First-principles data

Calculations on N on O's site in bixbyite In2O3 in Ia-3 (charge 0, spin 1/2, about C1 symmetry, nucleus: In with 5 O at 2.17 to 2.21 Å and 1 N at 2.19 Å, 2.19 Å from the atom with the most spin) with DD-PBE0 on HSE06 geometries yield a quadrupole coupling eQVzz/h of ¹¹⁵In of 178 MHz and a net spin on the atom (in its Voronoi cell) of -0.003 electrons.

With HSE, we obtain for a gallium vacancy in InGaZnO4 in P2/m, No. 10 (Ga and Zn ordered in rows, charge 0, spin 1/2, about C1 symmetry, nucleus: In with 6 O at 2.15 to 2.22 Å, 3.88 Å from the atom with the most spin) (remark: the state is in doubt) a quadrupole coupling eQVzz/h of ¹¹⁵In of 191 MHz, a field-gradient asymmetry η of 0.32 and a net spin on the atom (in its Voronoi cell) of 0.000 electrons.